DFT results

When monoclinic Na4H2O2BrCl (space group Pm) is calculated with SevenNet-l3i5 (machine-learned potential), the shear modulus (Hill average) is 9.22 GPa, the Young's modulus (Hill average) is 24.53 GPa, the highest zone-centre vibration of the computed cell is 3713 cm⁻¹, the energy of mixing from Na2HOCl and Na2HOBr in the P21/m structure is 2.359 meV/atom, the Poisson's ratio (Hill average) is 0.331 and the longitudinal speed of sound in a polycrystal is 3.914 km/s. We ran WC on tetragonal ordered Cs1.5Rb0.5Te (space group P-4m2) and found that its hole mass (harmonic mean over directions) is 1.993 m_e.